Computed values

[r2SCAN+rVV10] a-Zn₂SiO₄, reaction Zn-O + H2O → Zn-OH + H-O of one molecule with one Zn-O bond, at the bond with the lowest transition state found (remark: barely checked against measurements; a learned potential made the glass; probably about 0.2 eV too low, to judge by coupled cluster on molecules; the search is unsure in glasses with a metal; the molecule may have easier ways to react; the attacked bond doesn't fully break; includes the molecule's move from another atom, where it may react more easily): activation barrier (from the molecule's lowest state beside the bond) = 0.27 eV
[rev-vdW-DF2//r2SCAN+rVV10] hexagonal wurtzite ZnO(0001) surface hydroxylated with 5.6 bridge-bonded OH per nm², reaction O-ZnEt* → O-ZnH* + CH2=CH2 (β-hydride elimination; following O-H* + ZnEt2 → O-ZnEt* + C2H6; the grafted Zn is bonded to one O and one OH of the surface), 1.08 nm² cell (remark: not checked against measurements; the polar slab has an unscreened field): activation barrier = 1.70 eV, reverse barrier (from the adsorbed products) = 0.64 eV
[r2SCAN+rVV10] non-crystalline TiO₂ with 4.1 surface OH groups per square nanometer, reaction C3H9OSi* + H2O → C3H10OSi + OH* at a full inhibitor layer of (dimethylamino)trimethylsilane (bound by SiMe3(NMe2) + H* → SiC3H9* + C2H7N; 3.4 per nm²), 1.46 nm² cell (remark: this method missed its lab check on layers' densities and losses; one patch of a glass that a learned potential made): activation barrier (from the adsorbed state) = 0.72 eV, transition-state energy (relative to the separated reactants) = 0.25 eV, reaction energy (from the separated reactants to the adsorbed products) = 0.15 eV, reaction energy (from the separated reactants to the separated products) = 0.64 eV, desorption energy of the gaseous product = 0.48 eV
[r2SCAN+rVV10] SiO₂(101) surface (α-cristobalite) bearing 4.9 OH/nm² as single silanols, reaction O-SiMe3* + NH2 → O-SiMe2(CH2)* + NH3 (hydrogen abstraction by a radical; following O-H* + SiMe3(NMe2) → O-SiMe3* + HNMe2; the grafted Si is bonded to one O of the surface), 1.63 nm² cell (remark: not checked against measurements; depends on whether the radical takes a hydrogen bond): activation barrier (from the adsorbed state) = 0.65 eV, transition-state energy (relative to the separated reactants) = 0.16 eV, reverse barrier (from the adsorbed products) = 0.68 eV
[RPBE//r2SCAN+rVV10] non-crystalline InGaZnO₄ with 6.9 surface OH per nm², reaction O-H* + Ti(NMe2)4 → O-Ti(NMe2)3* + HNMe2 (first ligand exchange), 1.16 nm² cell (remark: r2SCAN+rVV10 missed its lab check on barriers; a barrierless path may exist; one patch of a glass that a learned potential made; other bonds change too): activation barrier (from the start of the path) = 0.03 eV, transition-state energy (relative to the separated reactants) = 0.44 eV, reverse barrier (from the adsorbed products) = 0.53 eV, overall barrier (largest rise from any state to a later one, desorption included) = 0.44 eV
[rev-vdW-DF2//r2SCAN+rVV10] bare Cu(111) surface, reaction 2 CH3S* → (CH3S)2 at a full inhibitor layer of methanethiol (bound by MeSH → CH3S* + ½ H2; 6.1 per nm²), 1.48 nm² cell (remark: r2SCAN+rVV10 missed its lab check on layers' densities and losses): activation barrier = 1.50 eV, reaction energy (to the adsorbed products) = 1.48 eV, reaction energy (to the separated products) = 2.26 eV, desorption energy of the gaseous product = 0.77 eV
[HSE06-D3(BJ)//r2SCAN+rVV10] Cl/Ge(001)-(2×1), Cl-covered everywhere but the reaction site, reaction H* + H* → H2(g) (recombinative desorption) at the two atoms of one dimer (Ge-H and Ge-H), 2.56 nm² cell (remark: r2SCAN+rVV10 missed its lab check on barriers): activation barrier = 2.22 eV, reverse barrier (from the adsorbed products) = 0.98 eV
[ωB97M-V//r2SCAN+rVV10] non-crystalline Al₂O₃ with 7.2 surface OH groups per square nanometer, reaction O-H* + SiH3Me → O-SiH2Me* + H2 (SiH3Me = methylsilane), 1.11 nm² cell (remark: r2SCAN+rVV10 missed its lab check on barriers; a higher saddle may lie on the way; includes a surface proton's move; one patch of a glass that a learned potential made; other bonds change too; the slab has a lower form): activation barrier (from the adsorbed state) = 0.99 eV
[r2SCAN+rVV10] H-passivated Si(100)-(2×1), each dimer atom bonded to one H, reaction Si-H* + ZrCp(NMe2)3 → Si-Zr(C5H5)(NMe2)2* + HNMe2 (ligand exchange on a hydrogen-ended surface), 1.18 nm² cell (remark: not checked against measurements; a lower path may exist): activation barrier (from the adsorbed state) = 0.54 eV, transition-state energy (relative to the separated reactants) = -0.13 eV, reverse barrier (from the adsorbed products) = 0.51 eV, overall barrier (largest rise from any state to a later one, desorption included) = 0.54 eV
[r2SCAN+rVV10] 2×1 reconstruction of the clean Si(001) surface, reaction NH3(g) → NH2* + H* (dissociative adsorption) at neighbouring atoms of two dimers in one row (bare Ge and bare Ge), 2.36 nm² cell (remark: this method missed its lab check on barriers; a state with two lone dangling bonds may have a lower, spin-polarized form; the adsorbed state is at another site): activation barrier (from the adsorbed state) = 1.64 eV
[r2SCAN+rVV10] bare Ru(0001), etch step O3(g) → O (on 3 Ru) + O2 (on 3 Ru) (O3 breaking its O-O bond), 1.01 nm² cell (remark: not checked against measurements; no saddle was found): activation barrier (from the start of the path) = 0.00 eV
[optB88-vdW//r2SCAN+rVV10] TiN(100) (clean surface), reaction BuNH2 → C4H10N* + H* (by N-H scission, with the H going to the surface's N; BuNH2 = butylamine), 1.16 nm² cell (remark: r2SCAN+rVV10 missed its lab check on barriers): activation barrier (from the adsorbed state) = 1.10 eV, transition-state energy (relative to the separated reactants) = -0.23 eV
[rev-vdW-DF2//r2SCAN+rVV10] H-covered InP(001)-2×2, reaction Si2H6(g) + H* → SiH3* + SiH4(g) (exchange with a surface group; the molecule's Si atom bonds to the surface group's H atom, and the rest of the molecule stays on the surface) at a surface P atom, one H on each dimer, 1.39 nm² cell (remark: not checked against measurements): activation barrier (from the adsorbed state) = 1.73 eV, transition-state energy (relative to the separated reactants) = 1.25 eV, reverse barrier (from the adsorbed products) = 1.42 eV, overall barrier (largest rise from any state to a later one, desorption included) = 1.73 eV
[rev-vdW-DF2//r2SCAN+rVV10] NH₂/H-terminated AlN(101̄0), with one NH₂ per surface Al and one H per surface N, reaction N-H* + N-AlCl2* → (N)2AlCl* + HCl (later ligand exchange; following N-H* + AlCl3 → N-AlCl2* + HCl; the grafted Al is bonded to one N and two NH2 of the surface), 0.93 nm² cell (remark: r2SCAN+rVV10 missed its lab check on barriers; may be largely strain; other bonds change too; the saddle may be that of another motion): activation barrier = 1.78 eV, reverse barrier (from the adsorbed products) = 0.36 eV, overall barrier (largest rise from any state to a later one, desorption included) = 2.89 eV
[RPBE//r2SCAN+rVV10] clean strained Si(001)-(2×1), ε∥ = +1.5%, reaction N (adatom) + Si (top layer) → N (top layer) + Si (adatom) (an adatom's exchange into the top layer), 2.44 nm² cell (remark: not checked against measurements; its electronic state is in doubt): activation barrier = 1.09 eV, reverse barrier (from an intermediate) = 0.73 eV
[r2SCAN+rVV10] bare Ta(110) surface, etch step HBr(g) → Br (on 3 Ta) + H (on 3 Ta) (HBr breaking its H-Br bond), 1.23 nm² cell (remark: not checked against measurements; no saddle was found): activation barrier (from the start of the path) = 0.00 eV